Ba4Ir3TaO12 (R-3m), at 600 K
functional: r²SCAN
median phonon mean free path for heat conduction: 9.6 nm
median v_g (heat carriers): 2.3 km/s
median τ of heat-carrying phonons: 4.0 ps

Cs2CuNbSe4 (Fddd)
functional: r²SCAN and r²SCAN+rVV10
highest polar longitudinal optical phonon frequency: 337 1/cm

Ba2OsH6 (Fm-3m), at 300 K
functional: r²SCAN
third- to second-order force ratio F_3/F_2 in percent at classical thermal displacements: 20
four-phonon share of heat-carrying phonon scattering in per cent: 10
tunnelling contribution as a percentage of thermal conductivity: 2

BaY6Si3B6O24F2 (P3m1), holes
functional: HSE06+SOC
remark: The holes are so heavy that they may hop rather than move in bands, which the calculation assumes
Seebeck coefficient S at T = 600 K and doping concentration 1e+18 cm⁻³: 847 μV/K
Seebeck coefficient S at T = 600 K and doping concentration 1e+19 cm⁻³: 649 μV/K
Seebeck coefficient S at T = 600 K and doping concentration 1e+20 cm⁻³: 450 μV/K
Seebeck coefficient S at T = 600 K and doping concentration 1e+21 cm⁻³: 250 μV/K

garnet-type Sr3Y2Ge3O12
functional: r²SCAN
frequency of the most intense IR-active phonon: 641 1/cm
intensity of the strongest IR band: 2737 km/mol
total IR intensity: 13394 km/mol
highest polar longitudinal optical phonon frequency: 769 1/cm

NaCuTe (P4/nmm), holes
functional: r²SCAN+SOC
Seebeck coefficient S at T = 300 K and doping concentration 1e+18 cm⁻³: 412 μV/K
Seebeck coefficient S at T = 300 K and doping concentration 1e+19 cm⁻³: 229 μV/K
Seebeck coefficient S at T = 300 K and doping concentration 1e+20 cm⁻³: 114 μV/K
Seebeck coefficient S at T = 300 K and doping concentration 1e+21 cm⁻³: 48 μV/K

BiSb3S6 (P2_1/m), holes
functional: r²SCAN+SOC
remark: The undoped crystal's own electrons and holes change the coefficient by 10 μV/K or more up to 10¹⁹ per cm³ at 900 K, and the second set's often at heavier doping and lower temperature too. Those values hang on the gap, and on giving electrons and holes the same relaxation time. r2SCAN usually makes a gap too narrow. HSE06 gives these bands a gap of 1.24 eV
Seebeck coefficient S at T = 600 K and doping concentration 1e+18 cm⁻³: 658 μV/K
Seebeck coefficient S at T = 600 K and doping concentration 1e+19 cm⁻³: 462 μV/K
Seebeck coefficient S at T = 600 K and doping concentration 1e+20 cm⁻³: 263 μV/K
Seebeck coefficient S at T = 600 K and doping concentration 1e+21 cm⁻³: 65 μV/K

MgZnSe2 (Cm), holes
functional: HSE06+SOC
Seebeck coefficient S at T = 900 K and doping concentration 1e+18 cm⁻³: 705 μV/K
Seebeck coefficient S at T = 900 K and doping concentration 1e+19 cm⁻³: 507 μV/K
Seebeck coefficient S at T = 900 K and doping concentration 1e+20 cm⁻³: 312 μV/K
Seebeck coefficient S at T = 900 K and doping concentration 1e+21 cm⁻³: 141 μV/K